Nb2AsN (P63/mmc) was studied in r²SCAN, where its magnetic moment equals 0.00 μB/atom. Within HSE06, CaBiO2Br (Cmcm) is found to have a magnetic moment of 0.00 μB/atom.